formula, symmetry, system, method, average nearest-neighbor distance around Nb (CN = 14) [Å]
TaNbPd2, Pccm, 2 + 2 superlattice, r²SCAN, 2.983